First-principles data

Compound & Space group & Method & Calculated band gap [eV] \\
\hline
PbTeI6 & R-3, No. 148 & HSE06 & 1.35 \\
AlAuS2 & I-42d, No. 122 & r2SCAN & 1.28 \\
MoTcCH & P3m1, No. 156 & r2SCAN & 0.00 \\
CdLiF3 & R3c, No. 161 & HSE06 & 5.91 \\
RbCuTe & P63/mmc & r2SCAN+rVV10 & 0.97 \\
ThHfCN4 & P3m1, No. 156 & HSE06 & 3.21 \\
ordered Cs0.5Rb0.5PdTe2 & P2/c, No. 13 & r2SCAN+rVV10 & 0.68 \\
ScAgSe2 & P6_3mc, No. 186 & r2SCAN+rVV10 & 1.35 \\
IrLu2H3 & Immm, No. 71 & r2SCAN+rVV10 & 0.00 \\
Ni2LaH4 & Cmmm, No. 65 & r2SCAN & 0.00 \\
BaHf2SnO6 & R3m & r2SCAN & 3.67 \\
Zn3Pt4PdMg2 & Pmmm, No. 47 & r2SCAN & 0.00 \\